Simulation summary

formula	symmetry	system	functional	remark	substitution energy [eV]
α-quartz GeO2	P3121	Fe substituting for Ge, 1 in 9	r2SCAN meta-GGA	doubtful: two programs disagree under PBEsol	2.33
Ba2Ru7O18	P-1	Au_Ru center (site 4 of 4), site fraction 1/7	r2SCAN+D3(BJ)-ATM	doubtful: it includes the strain energy of another functional's geometry	3.91
Y3Sc5N8	Cm	As substituting for N (site 4 of 8), 1 in 16	r2SCAN+SOC	doubtful: it includes the strain energy of another functional's geometry	4.05
Hf2Zr2S7Te	Pm	Cl_S center (site 3 of 7), site fraction 1/14	PET-OMAD-S (machine-learned potential)	doubtful: it includes the strain energy of another functional's geometry	-0.37
Cs2NaLi3As2	Pm	Sr_Na center, site fraction 1/4	DFT (PBEsol)	-	0.01
stannite Cu2ZnGeSe4	I-42m	Cr_Cu center, site fraction 1/8	PET-OMat-S (machine-learned potential)	-	0.71
Co4InSe8	I-4m2	S_Se center (3-fold site), site fraction 1/16	r2SCAN meta-GGA	-	-0.10
Ba4CaAl5Sn	P-6m2	Pb_Sn center, site fraction 1/4	PET-MAD-S 1.6 (machine-learned potential)	-	0.09
Ti3NbC2N2	R3m	S_C center (next to 6 Ti), site fraction 1/8	DFT (PBEsol)	-	-0.09
zinc-blende Si0.5Ge0.5	F-43m	Re_Si center, site fraction 1/27	DFT (PBEsol)	doubtful	3.32
Ti4SnC2P	P-6m2	Ta_Ti center (site 2 of 2), site fraction 1/16	DFT (PBEsol)	-	0.42
Ti2MoC3	Pnma	Hf substituting for Ti (site 1 of 2), 1 in 16	PET-OMAD-S (machine-learned potential)	-	0.24
Zr2RuPt3Si4	P-4m2	Nb_Zr center, site fraction 1/8	SevenNet-0 (machine-learned potential)	-	1.63
K3PdH5	P4/mbm	Sr_K center (10-fold site), site fraction 1/12	MACE-MPA-0 (machine-learned potential)	-	-0.67
Ca4Cu	Pm-3m	Li_Cu center, site fraction 1/8	HSE06 hybrid DFT	doubtful: it includes the strain energy of another functional's geometry	0.80
Ag2O3	Fdd2	Pd_Ag center, site fraction 1/12	DFT-LDA	doubtful: it includes the strain energy of another functional's geometry	-0.49
LaPd7	Fm-3m	Ce_La center, site fraction 1/4	r2SCAN meta-GGA	-	-0.72
ordered Pt3Ge1.5Si0.5	C2/m	Au_Pt center (next to 3 Ge, 5 Pt and 2 Si), site fraction 1/18	DFT (PBEsol)	-	0.89
Nb10Si7	P-31m	Ga_Si center (6-fold site), site fraction 1/14	HSE06 hybrid DFT	-	0.99
Ac2NOCl	P3m1	Br substituting for Cl, 1 in 9	optPBE-vdW	-	0.44
Rb2Sb2SSe3	P1	K substituting for Rb (next to 1 S and 5 Se), 1 in 8	PET-MAD-S 1.6 (machine-learned potential)	-	-0.01
Al2Se3	I4_1md	In_Al center, site fraction 1/16	DFT (PBEsol)	-	0.84
Ni3B	P1	Cu_Ni center (next to 3 B and 10 Ni), site fraction 1/24	MACE-MPA-0 (machine-learned potential)	-	0.29
thortveitite-type In2Ge2O7	C2/m	Zr substituting for In, 1 in 6	r2SCAN+D3(BJ)	-	-3.94
orthorhombic PtSi	Pnma	Al substituting for Pt, 1 in 16	MACE-MPA-0 (machine-learned potential)	-	1.80
In8N3As5	Pmm2	Si_As center (site 1 of 3), site fraction 1/10	DFT (PBEsol)	-	1.29
LaNbSi3	P6_3/mmc	Sr_La center, site fraction 1/6	BEEF-vdW	doubtful: it includes the strain energy of another functional's geometry	1.30
ScInGaN3	Cc	Y_Sc center, site fraction 1/6	HSE06 hybrid DFT	-	0.59
Ag2GaAlO4	I-4	Si_Ga center, site fraction 1/4	DFT (PBEsol)	-	-2.87
Ba2Zn2Al	C2/m	Li_Zn center (9-fold site), site fraction 1/12	BEEF-vdW	doubtful: it includes the strain energy of another functional's geometry	0.40
TiMo4	R-3m	Ag substituting for Ti, 1 in 7	HSE06 hybrid DFT	-	3.03
TaNb2MoGe8	Pm	Al_Ge center (site 1 of 8), site fraction 1/16	DFT (PBEsol)	-	0.73